Calculated properties

We ran SevenNet-l3i5 (machine-learned potential) on SrCaRuCuO6 in R3, No. 146 and found that its formation energy is -1.63 eV atom⁻¹.
We ran PET-OMAD-S (machine-learned potential) on InGa3AsBiSb2 in Fmm2, No. 42 and found that its formation energy is -0.08 eV atom⁻¹.
When HgP2 in Cm, No. 8 is calculated with PBEsol (remark: doubtful: it relaxed to a cell whose proportions differ from the given one's by over 8%), the formation energy is 0.04 eV atom⁻¹.
We ran HSE06 on a sheet of P2WO8 in P-3m1 (1 layer) (remark: doubtful: it includes the strain energy of another functional's geometry) and found that its formation energy is -2.09 eV atom⁻¹.
When BaZn2Ga5 in Immm, No. 71 is calculated with WC (remark: doubtful: it includes the strain energy of another functional's geometry), the formation energy is -0.28 eV atom⁻¹.
When SrZn4O5 in C2/m, No. 12 is calculated with PBEsol, the formation energy is -1.61 eV atom⁻¹.
We ran LAK on hexagonal WO3 in P6/mmm, No. 191 (remark: doubtful: it includes the strain energy of another functional's geometry) and found that its formation energy is -2.36 eV atom⁻¹. Experiment gives WO3 (P21/c) a formation enthalpy of -201.45 kcal/mol, or -2.1839 eV/atom (298 K, yellow form).
When Pd4Se in Fdd2 is calculated with PET-OMAD-S (machine-learned potential), the formation energy is -0.10 eV atom⁻¹.
We ran PET-OMat-S (machine-learned potential) on FeCoNi4 in P3m1 and found that its formation energy is 0.01 eV atom⁻¹.
We ran PBEsol+SOC on Ir4In3Sn3 in P2/m (remark: doubtful: it includes the strain energy of another functional's geometry) and found that its formation energy is -0.15 eV atom⁻¹.
We ran rev-vdW-DF2 on Au3InSbBi in P21/m, No. 11 (remark: doubtful: it includes the strain energy of another functional's geometry) and found that its formation energy is -0.01 eV atom⁻¹.
We ran HSE06 on MnAu3 in P63/mmc, No. 194 (remark: not the ground state; doubtful: it includes the strain energy of another functional's geometry) and found that its formation energy is -0.24 eV atom⁻¹.